Calculated properties

DFT-PBE predicts that ordered InGa0.5Al0.5Se3 (P-6m2, hexagonal) (remark: without LO-TO splitting) has a highest Γ-point phonon frequency of 328 cm^-1.
PET-OMAD-S (machine-learned potential) predicts that SbB5P6 (Cm, monoclinic) (remark: without LO-TO splitting) has a highest Γ-point phonon frequency of 837 cm^-1.
DFT-PBE gives Ti2MnOs (Fm-3m) (at 3 GPa) (remark: without LO-TO splitting) a highest Γ-point phonon frequency of 300 cm^-1.
PET-OMat-S (machine-learned potential) predicts that NaKNbSe2 (P3m1, trigonal) (remark: without LO-TO splitting) has a highest Γ-point phonon frequency of 250 cm^-1.